Calculated properties

Formula, System, Functional, Remark, Result
amorphous GaZnO_x (Ga/Zn = 1/2), "Zn atom (bonded to 4 O at 1.88 to 2.11 Å), no defects, quench #4", LAK on r2SCAN geometries, such values missed their lab check; a learned potential made the glass, ⁶⁷Zn quadrupole coupling constant (C_Q) -25.7 MHz
a-In–Ga–Zn–O with cation ratio In:Ga:Zn = 10:1:1, "Zn atom (bonded to 4 O and 1 H; to 4 O without the defect; 1.87 Å from the defect) at an O vacancy holding two H (charge +2; as one H on metal and a hydroxyl; the missing O was bonded to 2 Ga and 1 Zn; nearest metals Ga at 1.8 Å, Zn at 1.9 Å, Ga at 2.8 Å, Ga at 3.2 Å and In at 3.5 Å)", LAK on r2SCAN geometries, such values missed their lab check; a learned potential made the glass, ⁶⁷Zn quadrupole coupling constant (C_Q) 5.8 MHz
amorphous InZnO_x (In/Zn = 1/3), "Zn atom (bonded to 3 O; to 4 O without the defect; 2.26 Å from the defect) at an O vacancy holding one H (charge -1; as H on metal; the missing O was bonded to 1 In and 3 Zn; nearest metals Zn at 1.5 Å, Zn at 1.9 Å, In at 2.2 Å, Zn at 2.7 Å and Zn at 2.9 Å)", HSE06 on r2SCAN geometries, "such values missed their lab check; a learned potential made the glass; it may ionize in a larger cell; metals trap two of the electrons, and in HSE06 such forms are almost never as stable as charge +1", ⁶⁷Zn quadrupole coupling constant (C_Q) 45.9 MHz
amorphous GaZnO_x (Ga/Zn = 1/5), "Zn atom (bonded to 4 O at 1.87 to 2.13 Å), no defects, quench #7", r2SCAN with semicore states, such values missed their lab check; a learned potential made the glass, ⁶⁷Zn quadrupole coupling constant (C_Q) 26.0 MHz
amorphous Ga-Zn oxide (Ga:Zn = 2:1), "Zn atom (bonded to 4 O at 1.89 to 1.99 Å), defect-free, quenched sample 6", LAK on r2SCAN geometries, such values missed their lab check; a learned potential made the glass, ⁶⁷Zn quadrupole coupling constant (C_Q) 17.6 MHz
InGaZnO4 (amorphous), "Zn atom (bonded to 4 O; 3.31 Å from the defect) at an O vacancy with one H 4.0 Å away (charge -1; as H on metal; the missing O was bonded to 1 In, 1 Ga and 1 Zn; the metals nearest to the vacant site are Ga at 1.4 Å, In at 1.7 Å, Zn at 2.2 Å, Zn at 3.3 Å and In at 3.5 Å)", HSE06 on r2SCAN geometries, "such values missed their lab check; a learned potential made the glass; metals trap two of the electrons, and in HSE06 such forms are almost never as stable as charge +1", ⁶⁷Zn quadrupole coupling constant (C_Q) 17.6 MHz
amorphous In-Zn oxide (In:Zn = 1:2), "Zn atom (bonded to 4 O; 3.79 Å from the defect) at an O vacancy (charge +2; the missing O was bonded to 1 In and 3 Zn; nearest metals Zn at 2.0 Å, Zn at 2.1 Å, Zn at 2.5 Å, In at 2.8 Å and In at 2.9 Å)", DFT (r2SCAN), such values missed their lab check; a learned potential made the glass; includes a lasting rearrangement of the glass, ⁶⁷Zn quadrupole coupling constant (C_Q) -18.1 MHz; ηQ 0.08
amorphous InZnO_x (In/Zn = 2/1), "Zn atom (bonded to 5 O at 2.02 to 2.37 Å), no defects, quench #7", LAK on r2SCAN geometries, such values missed their lab check; a learned potential made the glass, ⁶⁷Zn quadrupole coupling constant (C_Q) 14.4 MHz
a-In–Ga–Zn–O with cation ratio In:Ga:Zn = 2:1:2, "Zn atom (bonded to 4 O; 2.36 Å from the defect) at interstitial H (charge -1; as a hydroxyl; nearest metals Ga at 2.3 Å, Zn at 2.4 Å, In at 2.9 Å, Zn at 3.1 Å and In at 3.3 Å)", DFT (r2SCAN), "such values missed their lab check; a learned potential made the glass; the structure isn't a minimum in HSE06; metals trap two of the electrons, and in HSE06 such forms are almost never as stable as charge +1; includes a lasting rearrangement of the glass; the sign means little, as η is near 1", ⁶⁷Zn quadrupole coupling constant (C_Q) -10.0 MHz; ηQ 0.94
amorphous GaZnO_x (Ga/Zn = 1/1), "Zn atom (bonded to 4 O; 3.72 Å from the defect) at an O vacancy holding one H (charge +1; as H on metal; the missing O was bonded to 1 Ga and 3 Zn; nearest metals Ga at 1.9 Å, Zn at 2.1 Å, Zn at 2.7 Å, Ga at 2.8 Å and Zn at 3.1 Å)", LAK on r2SCAN geometries, such values missed their lab check; a learned potential made the glass, ⁶⁷Zn quadrupole coupling constant (C_Q) -15.5 MHz
a-In–Ga–Zn–O with cation ratio In:Ga:Zn = 1:2:1, "Zn atom (neighbours O at 1.95, 1.99, 2.13 and 2.28 Å; H at 1.69 Å; nearest metal Ga at 2.79 Å; 1.69 Å from the defect) at interstitial H (charge -1; as H on metal; nearest metals Zn at 1.7 Å, Ga at 1.9 Å, Zn at 2.4 Å, Ga at 2.5 Å and In at 3.4 Å)", DFT (r2SCAN), such values missed their lab check; a learned potential made the glass; usually not the lowest form at this charge, ⁶⁷Zn quadrupole coupling constant (C_Q) 19.8 MHz; ηQ 0.71
amorphous InZnO_x (In/Zn = 5/1), "Zn atom (bonded to 4 O at 1.97 to 2.08 Å), no defects, quench #4", r2SCAN with semicore states, such values missed their lab check; a learned potential made the glass, ⁶⁷Zn quadrupole coupling constant (C_Q) -19.3 MHz
a-In–Ga–Zn–O with cation ratio In:Ga:Zn = 1:3:6, "Zn atom (bonded to 4 O at 1.89 to 2.03 Å), no defects, quench #7", LAK on r2SCAN geometries, such values missed their lab check; a learned potential made the glass, ⁶⁷Zn quadrupole coupling constant (C_Q) -19.2 MHz
amorphous InZnO_x (In/Zn = 1/5), "Zn atom (bonded to 4 O; 3.61 Å from the defect) at an O vacancy holding two H (charge +2; as one H on metal and a hydroxyl; the missing O was bonded to 2 In and 2 Zn; nearest metals Zn at 1.9 Å, Zn at 1.9 Å, In at 2.6 Å, In at 2.9 Å and Zn at 3.3 Å)", HSE06 on r2SCAN geometries, such values missed their lab check; a learned potential made the glass, ⁶⁷Zn quadrupole coupling constant (C_Q) -10.8 MHz
amorphous In-Zn oxide (In:Zn = 1:1), "Zn atom (bonded to 4 O; 3.32 Å from the defect) at an O vacancy (charge +2; the missing O was bonded to 4 In; nearest metals In at 2.2 Å, In at 2.3 Å, In at 2.4 Å, In at 2.8 Å and Zn at 3.2 Å)", LAK on r2SCAN geometries, "such values missed their lab check; a learned potential made the glass; the sign means little, as η is near 1", ⁶⁷Zn quadrupole coupling constant (C_Q) -23.4 MHz
a-In–Ga–Zn–O with cation ratio In:Ga:Zn = 5:1:3, "Zn atom (bonded to 5 O; 3.71 Å from the defect) at interstitial H (charge +1; as a hydroxyl; nearest metals Zn at 2.4 Å, Zn at 2.5 Å, Zn at 2.5 Å, In at 2.6 Å and In at 2.7 Å)", HSE06 on r2SCAN geometries, such values missed their lab check; a learned potential made the glass; the structure isn't a minimum in HSE06; includes a lasting rearrangement of the glass, ⁶⁷Zn quadrupole coupling constant (C_Q) 17.8 MHz